Compound; System; Theory; Remark; Result
amorphous Si3N4 with 4.3 NH2 and 4.3 NH per nm²; "reaction [C9H21NO3Si]H* + HfCl4 → [C9H21NO3Si]HfCl3* + HCl at a full inhibitor layer of (3-aminopropyl)triethoxysilane (bound by APTES → SiC9H22NO3* + H*; 1.7 per nm²), 1.16 nm² cell, gas at 10 Pa"; transition-state theory on HSE06-D3(BJ)//r2SCAN+rVV10; "not checked against measurements; from a constrained structure, not a true saddle; its edge-sharing tetrahedra may be unusually reactive; one patch of a glass that a learned potential made; the products lie above the transition state; the reference layer relaxed to a lower form; the slab has a lower form; with estimated vibrations"; "log10(r_net / s⁻¹) per site at 150 °C, competing reactions neglected -8.5; log10(r_net / s⁻¹) per site at 250 °C, competing reactions neglected -4.4; log10(r_net / s⁻¹) per site at 350 °C, competing reactions neglected -1.6"
clean Mo(110); "reaction [C3H4F3S]* + MoO2Cl2 → Cl* + [C3H4F3S]MoO2Cl at a full inhibitor layer of CF3C2H4SH (bound by CF3C2H4SH → C3H4SF3* + ½ H2; 5.9 per nm²), 1.54 nm² periodic slab, gas held at 10 Pa"; transition-state theory on r2SCAN+rVV10; "not checked against measurements; from a constrained structure, not a true saddle; the top may be a constrained point on the way into the layer; with estimated vibrations"; "log10(r_net / s⁻¹) per site at 250 °C, competing reactions neglected -30.6; log10(r_net / s⁻¹) per site at 400 °C, competing reactions neglected -23.9; log10(r_net / s⁻¹) per site at 550 °C, competing reactions neglected -19.7"
amorphous SiO2 with 4.1 OH per nm²; "reaction O-H* + Mo(MeCp)(CO)2(NO) → O-Mo(CO)2(NO)* + MeCpH (Mo(MeCp)(CO)2(NO) = dicarbonyl(methylcyclopentadienyl)(nitrosyl)molybdenum) at a full inhibitor layer of acetic acid (bound by AcOH + OH* → C2H3O2* + H2O; 3.4 per nm²), 1.45 nm² cell, gas at 10 Pa"; transition-state theory on optB88-vdW//r2SCAN+rVV10; "not checked against measurements; one patch of a glass that a learned potential made; the slab has a lower form; with estimated vibrations"; "log10(r_net / s⁻¹) per site at 150 °C, competing reactions neglected -20.3; log10(r_net / s⁻¹) per site at 250 °C, competing reactions neglected -16.6; log10(r_net / s⁻¹) per site at 350 °C, competing reactions neglected -14.1"
O-precovered W(110) (θ = 0.5 ML, threefold hollows, 2×1 structure); "reaction C4H9S* → C4H8 + S* + H* at a full inhibitor layer of butanethiol (bound by BuSH → C4H9S* + ½ H2; 5.3 per nm²), 1.70 nm² of surface per supercell"; transition-state theory on r2SCAN+rVV10; "this method missed its lab check on layers' densities and losses; a higher saddle may lie on the way; the loss may only thin the layer; with estimated vibrations"; "log10(r_net / s⁻¹) per site at 150 °C, competing reactions neglected -7.0; log10(r_net / s⁻¹) per site at 250 °C, competing reactions neglected -3.0; log10(r_net / s⁻¹) per site at 350 °C, competing reactions neglected -0.3; log10(r_net / s⁻¹) per site at 450 °C, competing reactions neglected 1.6"
clean Cu(111); "reaction HfCl4 → HfCl3* + Cl* at a full inhibitor layer of thiophene (bound by thiophene → C4H3S* + ½ H2; 4.7 per nm²), 1.48 nm² periodic slab, gas held at 10 Pa"; transition-state theory on r2SCAN+rVV10; "not checked against measurements; the inhibitors move aside, over an unknown barrier; the product can fall back, so it assumes a further step that takes 1 s; with estimated vibrations"; "log10(r_net / s⁻¹) per site at 150 °C, competing reactions neglected -20.1; log10(r_net / s⁻¹) per site at 250 °C, competing reactions neglected -18.6; log10(r_net / s⁻¹) per site at 350 °C, competing reactions neglected -17.5"
amorphous HfO2 with 6.7 OH/nm²; "reaction C5H7O2* + H2O → Hacac + OH* at a full inhibitor layer of acetylacetone (enol) (bound by Hacac + OH* → C5H7O2* + H2O; 3.3 per nm²), 1.19 nm² periodic slab, gas held at 10 Pa"; transition-state theory on r2SCAN+rVV10; "this method missed its lab check on layers' densities and losses; a lower path may exist; one patch of a glass that a learned potential made; the loss may only thin the layer; the saddle may be that of another motion"; "log10(r_net / s⁻¹) per site at 150 °C, competing reactions neglected -13.4; log10(r_net / s⁻¹) per site at 250 °C, competing reactions neglected -10.7; log10(r_net / s⁻¹) per site at 350 °C, competing reactions neglected -8.8; log10(r_net / s⁻¹) per site at 450 °C, competing reactions neglected -7.4"
wurtzite-structure (B4) CoO(0001) with 5.7 bridging OH per nm², standing in for the native oxide of cobalt; "reaction Ru(tmm)(CO)3 → C7H5O3Ru* + H* (by C-H scission, and then H2O leaves to the gas; Ru(tmm)(CO)3 = tricarbonyl(trimethylenemethane)ruthenium) at a full inhibitor layer of butylphosphonic acid (bound by BuPO3H2 → PC4H10O3* + H*; 2.8 per nm²), less one molecule per cell,, 1.40 nm² periodic slab, gas held at 10 Pa"; transition-state theory on rev-vdW-DF2//r2SCAN+rVV10; "not checked against measurements; from a constrained structure, not a true saddle; the highest top is that of the by-product's leaving; the true top may be higher; this method nearly closes the oxide's gap; with estimated vibrations"; "log10(r_net / s⁻¹) per site at 150 °C, competing reactions neglected -14.5; log10(r_net / s⁻¹) per site at 250 °C, competing reactions neglected -12.0; log10(r_net / s⁻¹) per site at 350 °C, competing reactions neglected -10.2"
bare TiN(100); "reaction RuCpEt(CO)2 → Ru(C5H5)(CO)2* + Et* (RuCpEt(CO)2 = dicarbonyl(cyclopentadienyl)(ethyl)ruthenium) at a full inhibitor layer of acetylacetone (enol) (bound by Hacac → C5H7O2* + ½ H2; 3.4 per nm²), 1.78 nm² cell, gas at 10 Pa"; transition-state theory on r2SCAN+rVV10; "not checked against measurements; from a constrained structure, not a true saddle; its electronic state is in doubt; the final products' energy is unknown; with estimated vibrations"; "log10(r_net / s⁻¹) per site at 150 °C, competing reactions neglected -52.1; log10(r_net / s⁻¹) per site at 250 °C, competing reactions neglected -42.3; log10(r_net / s⁻¹) per site at 350 °C, competing reactions neglected -35.5"
amorphous Al2O3 with 7.2 OH/nm²; "reaction MoCl5 → MoCl4* + Cl* at a full inhibitor layer of 1,2-ethanedithiol (bound by ethanedithiol + OH* → C2H5S2* + H2O; 2.7 per nm²), 1.11 nm² periodic slab, gas held at 10 Pa"; transition-state theory on r2SCAN+rVV10; "not checked against measurements; from a constrained structure, not a true saddle; one patch of a glass that a learned potential made; the product can fall back, so it assumes a further step that takes 1 s; the slab has a lower form; with estimated vibrations"; "log10(r_net / s⁻¹) per site at 250 °C, competing reactions neglected -11.7; log10(r_net / s⁻¹) per site at 400 °C, competing reactions neglected -12.2; log10(r_net / s⁻¹) per site at 550 °C, competing reactions neglected -12.4"
bare CoSi2(111), ending in a Si-Co-Si trilayer; "reaction [C6H6N]* + Ru(tmm)(CO)3 → [C6H6N]Ru(tmm)(CO)2* + CO (Ru(tmm)(CO)3 = tricarbonyl(trimethylenemethane)ruthenium) at a full inhibitor layer of aniline (bound by aniline → C6H6N* + H*; 3.6 per nm²), 1.10 nm² cell, gas at 10 Pa"; transition-state theory on rev-vdW-DF2//r2SCAN+rVV10; "not checked against measurements; from a constrained structure, not a true saddle; the final products' energy is unknown; with estimated vibrations"; "log10(r_net / s⁻¹) per site at 150 °C, competing reactions neglected -60.6; log10(r_net / s⁻¹) per site at 250 °C, competing reactions neglected -49.6; log10(r_net / s⁻¹) per site at 350 °C, competing reactions neglected -42.1"
ruthenium (0001) surface with an ordered (2×2) oxygen adlayer in hcp hollows at 1/4 monolayer coverage; "reaction [C4H9S]* + Ru(EtCp)2 → EtCp* + [C4H9S]Ru(EtCp) (Ru(EtCp)2 = bis(ethylcyclopentadienyl)ruthenium) at a full inhibitor layer of butanethiol (bound by BuSH → C4H9S* + ½ H2; 5.7 per nm²), 1.76 nm² periodic slab, gas held at 10 Pa"; transition-state theory on optB88-vdW//r2SCAN+rVV10; "not checked against measurements; a surface atom is drawn up, over an unknown barrier; from a constrained structure, not a true saddle; the final products' energy is unknown; with estimated vibrations"; "log10(r_net / s⁻¹) per site at 150 °C, competing reactions neglected -82.2; log10(r_net / s⁻¹) per site at 250 °C, competing reactions neglected -66.6; log10(r_net / s⁻¹) per site at 350 °C, competing reactions neglected -55.9"
clean Co(0001); "reaction C2H5O* → C2H5* + O* at a full inhibitor layer of ethanol (bound by EtOH → C2H5O* + ½ H2; 5.4 per nm²), 1.47 nm² of surface per supercell"; transition-state theory on optB88-vdW//r2SCAN+rVV10; "r2SCAN+rVV10 missed its lab check on layers' densities and losses; the loss may only thin the layer; the product can fall back, so it assumes a further step that takes 1 s; the products may lie far above their lowest places; with estimated vibrations"; "log10(r_net / s⁻¹) per site at 150 °C, competing reactions neglected -3.4; log10(r_net / s⁻¹) per site at 250 °C, competing reactions neglected -2.8; log10(r_net / s⁻¹) per site at 350 °C, competing reactions neglected -2.4; log10(r_net / s⁻¹) per site at 450 °C, competing reactions neglected -2.1"
Si0.5Ge0.5(100) with Si-OH and Ge-H on every dimer, zigzagging between the two sides of the row; "reaction O-[C3H9Si]* + HfCl4 → O-HfCl3* + [C3H9Si]Cl at a full inhibitor layer of (dimethylamino)trimethylsilane (bound by SiMe3(NMe2) + H* → SiC3H9* + C2H7N; 3.3 per nm²), 1.22 nm² periodic slab, gas held at 10 Pa"; transition-state theory on optB88-vdW//r2SCAN+rVV10; "not checked against measurements; a higher saddle may lie on the way; one random arrangement of the alloy; with estimated vibrations"; "log10(r_net / s⁻¹) per site at 150 °C, competing reactions neglected -27.5; log10(r_net / s⁻¹) per site at 250 °C, competing reactions neglected -22.3; log10(r_net / s⁻¹) per site at 350 °C, competing reactions neglected -18.8"
bare TaN(100), cubic phase, distorted; "reaction BuSH → SBu* + H* (by S-H scission, on the surface's metal atoms; BuSH = butanethiol), 1.54 nm² periodic slab, gas held at 10 Pa"; transition-state theory on rev-vdW-DF2//r2SCAN+rVV10; "this method missed its lab check on sticking probabilities; a structure isn't fully relaxed; its electronic state is in doubt; the ideal slab's distortion is peculiar to this cell"; "log10(r_net / s⁻¹) per site at 150 °C, competing reactions neglected 4.4; log10(r_net / s⁻¹) per site at 250 °C, competing reactions neglected 4.4; log10(r_net / s⁻¹) per site at 350 °C, competing reactions neglected 4.3; log10(r_net / s⁻¹) per site at 450 °C, competing reactions neglected 4.3"
pristine C54-TiSi2(001); "reaction HfCp(OMe)3 → C8H13HfO3* + H* (by C-H scission; HfCp(OMe)3 = (cyclopentadienyl)trimethoxohafnium), 1.57 nm² periodic slab, gas held at 10 Pa"; transition-state theory on rev-vdW-DF2//r2SCAN+rVV10; "this method missed its lab check on sticking probabilities; assumes that the H is carried off; other bonds change too; the slab has a lower form"; "log10(r_net / s⁻¹) per site at 150 °C, competing reactions neglected 3.7; log10(r_net / s⁻¹) per site at 250 °C, competing reactions neglected 4.1; log10(r_net / s⁻¹) per site at 350 °C, competing reactions neglected 4.1; log10(r_net / s⁻¹) per site at 450 °C, competing reactions neglected 4.0"